DFT results

Task: estimate the r²SCAN result for Sc on B's site in Al7BN8 [Cm] (an ordered alloy) (remark: may be far off, from a poor partition).
Answer: scandium Bader net charge at a total defect charge of 0 1.90 e